First-principles data

HgCdPCl [Pmm2], (010) biaxial strain, ε = -2.4% by PBE+D3(BJ) => lowest zone-center optical phonon frequency (negative if imaginary) 48.86 cm^-1
IrSc [Pm-3m], at the lattice parameters of LuIr by HSEsol => theoretical E_g 0.0 eV
Al6CuAg [P4/mmm] by PET-OMAD-S (machine-learned potential) => volume per atom 15 Å³/atom
InSbSeTe2 [Imm2] by PET-MAD-S 1.6 (machine-learned potential) => lowest zone-center optical phonon frequency (negative if imaginary) -43.72 cm^-1
BST50 [Cm] by PBE0 => theoretical E_g 4.3 eV [experimental value: Ba0.5Sr0.5TiO3 (alloy, Pm-3m): optical gap 3.05 eV (film, spin-coated at 5500 rpm on Si(100), annealed 850 C, reflectance Tauc plot)]
PtNi [P4/mmm], at the lattice parameters of NiFe by revPBE => magnetic moment 0.0 μB per atom [experimental value: unstrained PtNi (disordered, Fm-3m): saturation moment per atom 0.25 μB (disordered, vibrating sample magnetometer)]
SnZrSr2O6 [P4/mmm], at a pressure of 4 GPa by DFT (LDA) => cell length a 5.694 Å, unit-cell parameter c 4.054 Å, D_calc 6.080 g cm⁻³, mean nearest-neighbour distance 2.177 Å, average nearest-neighbor distance at the 6-coordinate Zr site 2.027 Å
Bi2Se2Te, sheet, +2% biaxial strain in its plane by HSE06@PBE => IP 6.4 eV
KBiSn2O6 [Fm-3m] by DFT (r2SCAN) => ΔE_f -1.6 eV atom⁻¹
Sn4GeSiO8 [P3m1] by DFT (r2SCAN) => ΔE_f -1.5 eV atom⁻¹
PdCs2F6 [Fm-3m], at the lattice parameters of Rb2PdF6 by DFT-PBEsol => orientationally averaged effective hole mass (harmonic average) 3.396 m_e
Li4NiPdAs4 [C2/m] by DFT-PBEsol => D_calc 4.799 g cm⁻³, mean nearest-neighbour distance 2.516 Å, cell length a 12.58 Å, b lattice parameter 5.364 Å, unit-cell parameter c 5.051 Å, cell angle beta (conventional cell) 91.03 deg